Computed values

VASP (PBEsol, Makov-Payne) gives threefold vacancy beside Nb in HfO2 at Δμ(O) = −3 eV a depth of the first electron of 1.94 eV, a relaxation energy of the first electron of 0.990 eV, a correlation energy U of 0.297 eV and a binding energy of -0.505 eV.